crystal  symmetry  method  result
SmFeSi  P4/nmm  DFT (r2SCAN)  max. spin moment in a sphere (excl. 4f moments) 2.41 μB
Ca2MnBr6  P-31m  r²SCAN+U+rVV10  energy above the ground-state hull 11 meV atom⁻¹; ρ_calc 3.72 g/cm^3
Ti2PdN  Cmcm  DFT (r2SCAN)  shortest Ti–N distance 2.05 angstrom; shortest Pd–Pd distance 2.66 angstrom
iron uranate (FeUO4)  Pca21, No. 29  r²SCAN+U  energy offset ΔE to the next same-spin valence band 0.00 eV